When LiLaPt2Al2 (P-3m1) is calculated with LAK (remark: doubtful: it includes the strain energy of another functional's geometry), the enthalpy of formation is -1.07 eV atom⁻¹.